DFT results

When RuNiAl4(11-20) surface in R-3m, no. 166 (6.1 Å film) is calculated with DFT-PBEsol, the surface formation energy is 1.58 J m-2.